DFT results

SrCa₅Cd₄ (space group No. 123); r2SCAN; 4d-projected local density of states at the Fermi level per eV per strontium atom: 1.10; 3d-projected local density of states at the Fermi level per eV per calcium atom: 0.63; 4d-projected local density of states at the Fermi level per eV per cadmium atom: 0.006
Sc₄AuSnN₂ (space group No. 187); r2SCAN; 3d-projected local density of states at the Fermi level per eV per scandium atom: 0.52; 5d-projected local density of states at the Fermi level per eV per gold atom: 0.090; 5s-projected local density of states at the Fermi level per eV per tin atom: 0.020; 5p-projected local density of states at the Fermi level per eV per tin atom: 0.21; 2p-projected local density of states at the Fermi level per eV per nitrogen atom: 0.031
K₃CeTa₂O₉ (space group No. 164); r2SCAN; 5d-projected local density of states at the Fermi level per eV per cerium atom: 0.004; 4f-projected local density of states at the Fermi level per eV per cerium atom: 0.059; 5d-projected local density of states at the Fermi level per eV per tantalum atom: 0.003; 2p-projected local density of states at the Fermi level per eV per oxygen atom: 0.56
MnInHfS₃ (space group No. 63); r2SCAN; 3d-projected local density of states at the Fermi level per eV per manganese atom: 0.54; 5s-projected local density of states at the Fermi level per eV per indium atom: 0.029; 5p-projected local density of states at the Fermi level per eV per indium atom: 0.26; 5d-projected local density of states at the Fermi level per eV per hafnium atom: 0.64; 3p-projected local density of states at the Fermi level per eV per sulfur atom: 0.055